First-principles data

compound  space group  case  functional  result  experimental value
orthorhombic ordered ZrMo0.5W0.5Ge2Si2  Pmm2, #25  1/1 superlattice  DFT (r2SCAN)  density 7.641 g/cm³; mean distance to the nearest neighbour 2.732 Å; lattice constant a 4.720 Å; lattice constant b 4.744 Å; lattice constant c 8.396 Å; mean distance from W to its 10 nearest neighbours 2.760 Å  -
Cs2CdPbBr6  P4/mmm  2 + 2 superlattice  DFT (r2SCAN)  density 4.636 g/cm³; mean distance to the nearest neighbour 3.060 Å; lattice constant a 5.795 Å; lattice constant c 22.72 Å; mean distance from Pb to its 6 nearest neighbours 2.930 Å; mean distance from Cd to its 6 nearest neighbours 2.827 Å  -
monoclinic ordered YTa0.5Nb0.5O4  P2, #3  1/1 superlattice  DFT (PBEsol)  density 6.652 g/cm³; mean distance to the nearest neighbour 1.973 Å; lattice constant a 5.099 Å; lattice constant b 5.406 Å; lattice constant c 5.283 Å; β of the conventional cell 96.48 °  -
orthorhombic TaWSiGe  Pmm2, #25  2/2 superlattice  DFT (PBE)  density 11.97 g/cm³; mean distance to the nearest neighbour 2.595 Å; lattice constant a 3.142 Å; lattice constant b 15.18 Å; lattice constant c 5.414 Å; mean distance from W to its 6 nearest neighbours 2.567 Å  -
tetragonal AgAu  P4/mmm, #123  3/3 superlattice  DFT (PBEsol)  density 15.09 g/cm³; mean distance to the nearest neighbour 2.863 Å; lattice constant a 2.883 Å; lattice constant c 12.11 Å; mean distance from Au to its 12 nearest neighbours 2.881 Å; mean distance from Ag to its 12 nearest neighbours 2.866 Å  -
tetragonal AgNi2In  P4/mmm, #123  -  DFT (PBE)  density 9.513 g/cm³; mean distance to the nearest neighbour 2.712 Å; lattice constant a 4.066 Å; lattice constant c 3.591 Å; mean distance from Ni to its 12 nearest neighbours 2.767 Å  -
monoclinic MnCoAs2P2  P2, #3  2/2 superlattice  DFT (PBEsol)  density 6.534 g/cm³; mean distance to the nearest neighbour 2.269 Å; lattice constant a 5.096 Å; lattice constant b 5.606 Å; lattice constant c 5.794 Å; β of the conventional cell 90.01 °  -
tetragonal ordered Rb0.5K0.5Cl  P4/mmm, #123  2/2 superlattice  DFT (PBE)  density 2.719 g/cm³; mean distance to the nearest neighbour 3.374 Å; lattice constant a 3.906 Å; lattice constant c 15.65 Å; mean distance from K to its 8 nearest neighbours 3.351 Å; mean distance from Rb to its 8 nearest neighbours 3.419 Å  Rb0.5K0.5Cl (alloy, rock salt, Fm-3m): density = 2.434 g/cm³ (300 K, X-ray density)